formula & system & theory & remark & minimum dE_f/dε over defect orientations for biaxial tensile strain in the (001) plane, charge state 0 [meV/%] & biaxial strain coefficient of the defect formation energy ((001) plane, tensile positive), highest value over all orientations, charge state 0 [meV/%] & dE_f/dε for uniaxial stress ∥ [110] (ε > 0 in tension, q = 0, min. over orientations) [meV/%] & strain derivative of the defect formation energy for uniaxial stress along [110] (tensile strain positive), charge state 0, maximum over defect orientations [meV/%] \\
\hline
bixbyite Sc2O3 & vacancy–nitrogen complex (VO–NO), charge-state-specific ground-state geometry & HSE06 & the supercell may bias an open shell's anisotropy; not checked against measurements & -41 & -28 & -31 & 0 \\